At the the Boltzmann equation for a metal (on r2SCAN's electron-phonon coupling, with PBEsol's spin-orbit correction) level, NaPtIr2O6 (Cmmm) (spin-orbit: if heavy) shows an intrinsic (phonon-limited) resistivity ρ_e-ph at T = 300 K (r²SCAN plus SOC correction, if any) of 66.66 μΩ cm, a r2SCAN electron-phonon resistivity at 300 K in the lowest-resistivity direction, including any SOC correction of 32.06 μΩ cm, a ρ_max/ρ_min over directions (r2SCAN, SOC-corrected where applicable) of 8.91, a r2SCAN electron mean free path at 300 K, including any spin-orbit correction of 5.4 nm, a τ_Drude (300 K, r2SCAN, SOC-corrected where applicable) of 19.2 fs and a 300 K resistivity of 8-nm-wide square nanowires from r2SCAN, corrected for spin-orbit interaction where applicable of 49.8 μΩ cm.
According to the Boltzmann equation for a metal (on r2SCAN's electron-phonon coupling, with PBEsol's spin-orbit correction), ScHfZrN3 (Imm2) (spin-orbit: if heavy) has an intrinsic (phonon-limited) resistivity ρ_e-ph at T = 300 K (r²SCAN plus SOC correction, if any) of 12.89 μΩ cm, a r2SCAN electron-phonon resistivity at 300 K in the lowest-resistivity direction, including any SOC correction of 11.62 μΩ cm, a ρ_max/ρ_min over directions (r2SCAN, SOC-corrected where applicable) of 1.40, a r2SCAN electron mean free path at 300 K, including any spin-orbit correction of 7.9 nm, a τ_Drude (300 K, r2SCAN, SOC-corrected where applicable) of 7.8 fs and a 300 K resistivity of 8-nm-wide square nanowires from r2SCAN, corrected for spin-orbit interaction where applicable of 19.6 μΩ cm.
At the the Boltzmann equation for a metal (on r2SCAN's electron-phonon coupling, with PBEsol's spin-orbit correction) level, Hf3Be2Ge2 (hafnium beryllium germanide) (Immm) (spin-orbit: if heavy) shows an intrinsic (phonon-limited) resistivity ρ_e-ph at T = 300 K (r²SCAN plus SOC correction, if any) of 18.07 μΩ cm, a r2SCAN electron-phonon resistivity at 300 K in the lowest-resistivity direction, including any SOC correction of 12.03 μΩ cm, a ρ_max/ρ_min over directions (r2SCAN, SOC-corrected where applicable) of 2.44, a r2SCAN electron mean free path at 300 K, including any spin-orbit correction of 11.3 nm, a Drude transport lifetime τ_tr at T = 300 K of 18.3 fs and a 300 K resistivity of 8-nm-wide square nanowires from r2SCAN, corrected for spin-orbit interaction where applicable of 23.8 μΩ cm.
At the the Boltzmann equation for a metal (on r2SCAN's electron-phonon coupling, with PBEsol's spin-orbit correction) level, HfSiAs (P4/nmm) (spin-orbit: if heavy) shows an intrinsic (phonon-limited) resistivity ρ_e-ph at T = 300 K (r²SCAN plus SOC correction, if any) of 19.39 μΩ cm, a r2SCAN electron-phonon resistivity at 300 K in the lowest-resistivity direction, including any SOC correction of 14.24 μΩ cm, a ρ_max/ρ_min over directions (r2SCAN, SOC-corrected where applicable) of 4.93, a r2SCAN electron mean free path at 300 K, including any spin-orbit correction of 8.9 nm, a τ_Drude (300 K, r2SCAN, SOC-corrected where applicable) of 9.8 fs and a 300 K resistivity of 8-nm-wide square nanowires from r2SCAN, corrected for spin-orbit interaction where applicable of 30.5 μΩ cm.